Within r²SCAN, ordered Sn₂Ge₁.₅Si₀.₅Pb in R3m (remark: doubtful: the cell and its end members may not have kept one structure) is found to have an energy of mixing from Sn4Ge3Si3 and Sn4Ge3Pb3 in the R3m structure of 57.19 meV/atom.